Relaxed structures from a DFT study of Ge on P's site at the B core of the 30° Shockley partial in BP (F-43m)

They can include metastable forms and reference structures, such as a clean host or a free molecule. Learned potentials proposed many of the starting structures, and made any amorphous part.

The defect in the dipole's cell (B288GeP287, charge +1), relaxed in r2SCAN:
576
Lattice="17.1489 -15.7539 0.7958 16.2748 15.7539 -0.6512 0 0 12.8304" pbc="T T T"
B 10.002 5.547 -0.212
P 10.003 7.537 -0.244
B 11.875 8.187 -0.153
B 22.995 8.186 -0.197
P 13.768 4.908 -0.102
P 19.335 4.909 -0.086
B 15.622 5.56 -0.082
B 21.173 5.57 -0.128
P 15.606 7.525 -0.095
P 21.155 7.524 -0.137
B 17.459 8.175 -0.091
P 17.465 10.139 -0.07
P 11.891 10.166 -0.134
B 13.766 10.807 -0.075
B 19.316 10.789 -0.088
P 17.543 2.288 -0.015
B 13.816 2.943 -0.048
B 19.377 2.948 -0.042
P 13.816 12.775 -0.012
P 19.341 12.752 -0.036
B 15.69 13.431 0.01
P 10.333 -0.368 0.146
P 15.79 -0.333 0.086
B 12.125 0.313 0.076
B 17.619 0.324 0.065
B 10.366 -2.346 0.243
B 21.472 -2.28 0.211
P 23.422 -5.568 0.363
B 8.578 -5.029 0.378
P 8.579 -3.117 0.373
Ge 25.317 -2.849 0.362
P 6.719 -5.631 0.467
B 25.279 -4.938 0.469
B 4.905 -2.349 0.572
P 4.958 -0.354 0.704
B 27.288 -2.219 0.758
B 3.176 0.332 0.787
P 32.97 -0.336 0.925
B 31.153 0.337 0.972
P 3.364 2.309 0.959
B 5.263 2.95 1.033
P 27.4 -0.274 1.101
P 5.304 4.92 1.103
B 27.606 3.023 1.231
P 27.624 4.965 1.259
B 7.185 5.548 1.26
B 9.071 8.2 1.337
P 9.143 2.239 1.431
P 25.777 2.391 1.41
P 10.96 4.9 1.425
B 23.937 5.605 1.373
P 23.924 7.546 1.38
B 11 2.927 1.491
B 22.143 2.964 1.501
P 16.558 4.906 1.531
P 22.107 4.925 1.462
B 12.822 5.56 1.483
B 18.404 5.559 1.519
P 12.811 7.532 1.466
P 18.385 7.52 1.508
B 14.675 8.181 1.505
B 20.231 8.172 1.479
P 14.688 10.15 1.528
P 20.23 10.127 1.496
B 16.549 10.8 1.544
P 7.673 -0.543 1.598
B 20.404 0.332 1.639
P 14.761 2.287 1.581
P 20.318 2.296 1.561
B 16.604 2.943 1.577
P 16.591 12.766 1.603
B 18.448 13.424 1.594
B 16.826 -12.771 1.748
P 13.024 -0.343 1.713
P 18.574 -0.33 1.671
P 24.09 -0.279 1.662
B 9.383 0.29 1.716
B 14.854 0.323 1.681
P 14.971 -13.432 1.757
P 16.87 -10.806 1.808
B 18.73 -10.155 1.826
B 15.037 -7.53 1.845
P 15.021 -5.57 1.834
B 16.866 -4.914 1.824
P 11.287 -2.981 1.849
P 16.822 -2.951 1.776
B 13.111 -2.308 1.79
B 18.664 -2.294 1.774
B 13.19 -10.14 1.856
P 13.193 -8.185 1.873
P 18.746 -8.187 1.85
B 20.608 -7.537 1.891
P 20.604 -5.564 1.873
B 11.32 -4.941 1.887
B 22.465 -4.905 1.934
P 22.436 -2.928 1.866
P 24.352 -8.214 2.032
B 9.499 -7.566 1.969
P 9.49 -5.623 1.975
B 7.648 -2.439 1.964
B 24.239 -2.204 2.012
B 25.773 0.531 1.993
P 26.23 -5.567 2.094
B 5.798 -4.984 2.094
P 5.81 -3.039 2.126
B 28.112 -4.922 2.254
P 28.176 -2.945 2.325
B 6.027 0.294 2.278
B 30.069 -2.314 2.407
P 2.269 -0.343 2.373
B 0.452 0.332 2.419
P 30.253 -0.333 2.563
B 28.477 0.354 2.645
P 6.213 2.258 2.629
P 28.522 2.34 2.784
B 8.13 2.865 2.943
P 8.132 4.868 2.906
B 26.702 5.614 2.884
B 24.845 3.109 2.978
P 24.844 5.012 2.971
B 10.005 5.543 2.998
P 10.005 7.531 2.966
B 23.001 8.179 3.011
P 11.959 2.275 3.142
P 23.06 2.337 3.108
P 13.766 4.907 3.106
P 19.339 4.908 3.121
B 15.62 5.56 3.126
B 21.179 5.567 3.079
P 15.605 7.525 3.112
P 21.158 7.524 3.07
B 11.874 8.188 3.057
B 17.46 8.176 3.116
P 17.469 10.141 3.137
P 11.889 10.167 3.074
B 13.765 10.807 3.136
B 19.322 10.792 3.118
B 23.092 0.359 3.226
P 17.549 2.289 3.191
B 13.81 2.94 3.162
B 19.384 2.946 3.164
P 13.819 12.776 3.206
P 19.358 12.757 3.168
B 15.687 13.431 3.227
P 17.729 -13.437 3.341
P 15.806 -0.333 3.289
P 21.309 -0.32 3.273
B 12.066 0.312 3.305
B 17.637 0.325 3.268
B 14.08 -12.757 3.387
B 19.601 -12.776 3.365
P 14.107 -10.798 3.441
P 19.651 -10.81 3.431
B 15.954 -10.146 3.422
P 15.963 -8.184 3.445
B 17.815 -7.532 3.45
P 17.801 -5.568 3.437
B 14.09 -4.92 3.438
P 14.049 -2.959 3.394
P 19.606 -2.95 3.404
B 15.882 -2.297 3.369
B 21.444 -2.284 3.431
P 10.231 -0.375 3.376
B 21.524 -10.167 3.491
P 10.428 -8.201 3.549
P 21.545 -8.19 3.511
B 12.267 -7.538 3.489
P 12.253 -5.584 3.48
B 19.653 -4.915 3.458
B 10.351 -2.332 3.455
B 23.416 -7.54 3.603
P 23.422 -5.55 3.568
B 8.553 -4.964 3.591
P 8.539 -3.003 3.589
P 25.305 -2.869 3.602
P 6.717 -5.626 3.676
B 25.293 -4.871 3.655
B 4.938 -2.352 3.776
B 27.238 -2.261 3.917
P 5.079 -0.373 3.886
B 25.804 0.53 3.877
B 3.249 0.322 3.966
P 27.487 -0.294 4.191
P 32.949 -0.336 4.156
B 31.128 0.337 4.207
P 3.377 2.303 4.159
B 5.271 2.942 4.23
P 5.309 4.918 4.306
B 27.619 3.03 4.41
P 25.798 2.389 4.479
P 27.628 4.969 4.46
B 7.189 5.548 4.464
B 9.068 8.211 4.535
P 9.117 2.229 4.648
P 10.955 4.893 4.636
B 23.936 5.606 4.606
P 23.924 7.547 4.603
B 10.988 2.918 4.702
B 22.137 2.967 4.721
P 16.559 4.906 4.737
P 22.105 4.927 4.678
B 12.819 5.556 4.692
B 18.404 5.559 4.725
P 12.811 7.529 4.673
P 18.384 7.52 4.714
B 14.675 8.178 4.713
B 20.229 8.17 4.686
P 14.689 10.147 4.735
P 20.227 10.125 4.705
P 24.186 -0.27 4.761
P 14.764 2.287 4.785
P 20.315 2.296 4.776
B 16.605 2.943 4.783
B 16.552 10.799 4.751
P 16.599 12.765 4.808
B 18.456 13.424 4.797
P 13.041 -0.342 4.901
P 18.565 -0.331 4.895
B 14.863 0.323 4.875
B 20.388 0.33 4.872
P 14.967 -13.432 4.972
B 16.823 -12.77 4.961
P 16.868 -10.805 5.018
B 18.729 -10.152 5.035
P 15.02 -5.57 5.043
B 16.864 -4.915 5.033
P 11.291 -2.982 5.048
P 16.817 -2.952 4.987
B 13.114 -2.307 4.991
B 18.657 -2.295 4.988
B 9.274 0.278 4.986
B 13.192 -10.137 5.061
P 13.193 -8.184 5.081
P 18.746 -8.184 5.058
B 15.037 -7.53 5.054
B 20.609 -7.533 5.099
P 20.604 -5.561 5.08
B 11.321 -4.941 5.089
B 22.468 -4.899 5.139
P 22.443 -2.921 5.064
B 24.307 -2.225 5.123
P 24.353 -8.212 5.238
B 9.499 -7.567 5.165
P 9.492 -5.625 5.163
P 26.229 -5.547 5.306
B 5.793 -4.988 5.306
B 7.623 -2.432 5.261
P 5.797 -3.046 5.352
B 28.109 -4.916 5.466
P 28.145 -2.938 5.536
B 30.043 -2.307 5.609
P 2.298 -0.343 5.559
B 0.48 0.333 5.609
B 5.913 0.312 5.551
P 7.613 -0.539 5.664
P 30.164 -0.323 5.795
B 28.318 0.361 5.878
P 6.189 2.271 5.851
P 28.473 2.339 5.993
P 8.127 4.873 6.116
B 26.707 5.605 6.09
B 8.12 2.876 6.155
B 24.905 2.962 6.176
P 24.874 4.934 6.175
B 10.002 5.548 6.203
P 10.003 7.539 6.17
B 22.995 8.186 6.218
P 11.969 2.276 6.345
P 23.084 2.315 6.31
P 13.768 4.908 6.314
P 19.334 4.909 6.329
B 15.622 5.56 6.333
B 21.171 5.571 6.287
P 15.606 7.525 6.321
P 21.155 7.525 6.277
B 11.874 8.188 6.262
B 17.459 8.175 6.324
P 17.466 10.139 6.346
P 11.891 10.166 6.281
B 13.766 10.807 6.339
B 19.316 10.789 6.327
B 23.226 0.358 6.398
P 17.542 2.288 6.399
B 13.815 2.943 6.368
B 19.376 2.948 6.373
P 13.816 12.775 6.403
P 19.343 12.752 6.379
B 15.69 13.431 6.425
P 17.739 -13.437 6.545
P 15.789 -0.333 6.5
P 21.378 -0.32 6.464
B 12.125 0.312 6.491
B 17.617 0.324 6.48
B 14.055 -12.767 6.598
B 19.608 -12.778 6.568
P 14.097 -10.803 6.649
P 19.655 -10.811 6.635
B 15.949 -10.15 6.631
P 17.803 -5.566 6.644
B 14.086 -4.92 6.647
P 14.042 -2.958 6.603
P 19.616 -2.946 6.607
B 15.874 -2.298 6.578
B 21.467 -2.282 6.629
P 10.333 -0.369 6.561
B 21.527 -10.169 6.696
P 15.961 -8.186 6.653
P 21.546 -8.191 6.717
B 12.264 -7.539 6.697
B 17.814 -7.532 6.658
P 12.248 -5.583 6.688
B 19.657 -4.913 6.665
B 10.366 -2.346 6.658
P 10.423 -8.2 6.756
B 23.417 -7.539 6.81
P 23.419 -5.549 6.778
B 8.578 -5.029 6.793
P 8.579 -3.117 6.789
P 25.296 -2.862 6.818
P 6.719 -5.631 6.882
B 25.289 -4.865 6.868
B 4.906 -2.349 6.987
B 27.21 -2.253 7.143
P 4.958 -0.354 7.119
B 3.177 0.333 7.202
P 32.969 -0.336 7.341
B 31.152 0.336 7.387
P 3.365 2.31 7.374
B 5.264 2.951 7.448
P 27.37 -0.284 7.507
P 5.305 4.922 7.519
B 27.603 3.022 7.645
P 27.623 4.965 7.675
B 7.187 5.551 7.674
B 9.067 8.212 7.743
P 9.143 2.239 7.846
P 25.772 2.394 7.825
P 10.961 4.9 7.839
B 23.936 5.606 7.788
P 23.924 7.547 7.795
B 11 2.927 7.906
B 22.14 2.97 7.914
P 16.558 4.906 7.946
P 22.105 4.927 7.876
B 12.822 5.561 7.899
B 18.404 5.559 7.934
P 12.811 7.534 7.881
P 18.385 7.52 7.923
B 14.674 8.181 7.921
B 20.231 8.171 7.894
P 14.687 10.15 7.944
P 20.23 10.127 7.911
P 7.673 -0.543 8.013
P 14.761 2.287 7.996
P 20.317 2.297 7.975
B 16.604 2.942 7.993
B 16.549 10.8 7.96
P 16.593 12.767 8.016
B 18.449 13.424 8.008
P 13.024 -0.344 8.128
P 18.572 -0.33 8.084
P 24.077 -0.273 8.077
B 9.383 0.29 8.131
B 14.853 0.323 8.097
B 20.401 0.332 8.053
P 14.971 -13.433 8.172
B 16.826 -12.771 8.163
P 16.87 -10.806 8.223
B 18.73 -10.154 8.241
P 15.02 -5.57 8.249
B 16.865 -4.915 8.239
P 16.819 -2.951 8.19
B 13.11 -2.308 8.206
B 18.659 -2.295 8.187
B 13.188 -10.141 8.271
P 13.192 -8.186 8.289
P 18.746 -8.186 8.265
B 15.036 -7.531 8.261
B 20.608 -7.536 8.306
P 20.602 -5.564 8.288
B 11.319 -4.94 8.303
B 22.462 -4.902 8.348
P 11.287 -2.981 8.264
P 22.43 -2.929 8.276
B 24.283 -2.233 8.33
P 24.352 -8.211 8.447
B 9.498 -7.565 8.384
P 9.49 -5.623 8.39
B 7.649 -2.439 8.38
B 25.764 0.536 8.402
P 26.23 -5.548 8.516
B 5.798 -4.984 8.509
P 5.81 -3.039 8.542
B 28.113 -4.92 8.672
P 28.154 -2.947 8.739
B 6.028 0.294 8.693
B 30.057 -2.313 8.809
P 2.269 -0.343 8.787
B 0.452 0.333 8.834
P 30.247 -0.333 8.975
P 6.213 2.258 9.044
B 28.464 0.336 9.058
P 28.517 2.332 9.196
P 8.131 4.869 9.321
B 26.701 5.615 9.299
B 8.13 2.866 9.358
B 24.842 3.112 9.392
P 24.843 5.013 9.387
B 10.004 5.545 9.409
P 10.004 7.535 9.376
B 23.001 8.179 9.426
P 23.054 2.339 9.518
P 13.766 4.907 9.522
P 19.339 4.908 9.536
B 15.621 5.559 9.541
B 21.178 5.568 9.494
P 15.605 7.525 9.527
P 21.158 7.523 9.485
B 11.873 8.19 9.472
B 17.46 8.176 9.531
P 11.886 10.17 9.494
B 19.322 10.792 9.533
B 23.082 0.369 9.623
P 11.959 2.275 9.557
P 17.549 2.288 9.606
B 13.81 2.94 9.577
B 19.383 2.946 9.58
P 17.468 10.141 9.552
B 13.763 10.809 9.551
P 13.815 12.777 9.613
P 19.357 12.757 9.583
B 15.686 13.432 9.635
P 15.806 -0.333 9.705
P 21.301 -0.316 9.688
B 12.066 0.312 9.72
B 17.637 0.324 9.684
P 17.729 -13.437 9.756
B 14.076 -12.762 9.801
B 19.601 -12.776 9.78
P 19.651 -10.81 9.846
B 15.953 -10.148 9.837
P 14.049 -2.959 9.81
P 19.605 -2.949 9.812
B 15.883 -2.297 9.785
B 21.443 -2.282 9.833
P 10.231 -0.375 9.791
P 14.104 -10.8 9.855
B 21.525 -10.166 9.906
P 15.962 -8.185 9.86
P 21.545 -8.19 9.926
B 12.267 -7.538 9.904
B 17.814 -7.532 9.865
P 12.253 -5.583 9.895
P 17.802 -5.568 9.852
B 14.09 -4.92 9.854
B 19.654 -4.914 9.873
B 10.351 -2.332 9.87
P 10.428 -8.201 9.964
B 23.416 -7.538 10.018
P 23.421 -5.549 9.985
B 8.554 -4.964 10.007
P 8.539 -3.003 10.005
P 25.297 -2.865 10.01
P 6.717 -5.626 10.092
B 25.291 -4.865 10.079
B 4.938 -2.352 10.192
B 27.23 -2.264 10.338
P 5.078 -0.373 10.301
B 25.795 0.53 10.29
B 3.248 0.322 10.381
P 27.477 -0.297 10.612
P 32.948 -0.336 10.569
B 31.126 0.337 10.619
P 3.377 2.303 10.573
B 5.271 2.941 10.645
P 5.308 4.917 10.721
B 27.617 3.029 10.823
P 25.795 2.388 10.893
P 27.627 4.968 10.873
B 7.188 5.548 10.878
B 9.069 8.205 10.946
P 10.955 4.895 11.049
B 23.935 5.606 11.022
P 23.924 7.547 11.019
P 24.164 -0.26 11.149
P 9.117 2.23 11.063
B 10.988 2.919 11.116
B 22.138 2.967 11.134
P 22.104 4.926 11.094
B 12.819 5.557 11.107
B 18.404 5.559 11.14
P 12.81 7.53 11.088
P 18.384 7.519 11.13
B 14.674 8.179 11.128
B 20.229 8.17 11.101
P 20.227 10.124 11.121
P 14.764 2.287 11.2
P 20.314 2.296 11.192
B 16.606 2.943 11.198
P 16.559 4.906 11.152
P 14.688 10.148 11.15
B 16.551 10.799 11.166
P 16.595 12.765 11.221
B 18.453 13.424 11.211
P 13.041 -0.342 11.317
P 18.565 -0.33 11.311
B 14.864 0.323 11.291
B 20.387 0.332 11.285
P 14.966 -13.432 11.386
B 16.823 -12.77 11.375
P 16.868 -10.805 11.433
B 18.728 -10.153 11.45
B 16.865 -4.915 11.448
P 16.821 -2.951 11.402
B 13.114 -2.307 11.407
B 18.662 -2.295 11.4
B 9.274 0.279 11.401
B 13.191 -10.138 11.475
P 13.193 -8.184 11.496
P 18.746 -8.185 11.473
B 15.037 -7.53 11.469
B 20.609 -7.534 11.515
P 15.021 -5.57 11.458
P 20.607 -5.56 11.496
B 11.321 -4.941 11.504
P 11.291 -2.981 11.464
P 22.434 -2.914 11.462
B 24.258 -2.189 11.473
B 9.499 -7.567 11.581
P 9.492 -5.625 11.578
B 22.471 -4.895 11.555
P 24.351 -8.213 11.654
P 26.226 -5.557 11.728
B 5.793 -4.989 11.722
B 7.622 -2.432 11.677
P 5.797 -3.047 11.768
B 28.104 -4.912 11.889
P 28.155 -2.93 11.961
B 30.052 -2.306 12.017
P 2.297 -0.344 11.973
B 0.478 0.332 12.023
B 5.913 0.312 11.966
P 7.613 -0.539 12.08
P 30.167 -0.322 12.208
B 28.319 0.367 12.294
P 6.189 2.271 12.266
P 28.475 2.342 12.406
P 8.126 4.873 12.531
B 26.707 5.604 12.505
B 8.119 2.875 12.57
B 24.906 2.958 12.592
P 24.875 4.932 12.591
P 23.085 2.311 12.725
B 23.225 0.353 12.811
P 11.968 2.276 12.76
P 21.378 -0.32 12.88
P 17.737 -13.438 12.959
B 14.057 -12.766 13.012
B 19.606 -12.78 12.982
B 15.95 -10.15 13.046
P 14.044 -2.958 13.018
P 19.621 -2.945 13.023
B 15.878 -2.298 12.993
P 14.098 -10.802 13.064
P 19.652 -10.815 13.05
B 21.523 -10.175 13.111
P 15.962 -8.185 13.068
P 21.541 -8.2 13.132
B 12.265 -7.54 13.112
B 17.815 -7.532 13.073
P 12.248 -5.583 13.103
P 17.805 -5.566 13.06
B 14.086 -4.92 13.062
B 19.659 -4.912 13.08
P 10.423 -8.2 13.171
B 23.403 -7.551 13.226
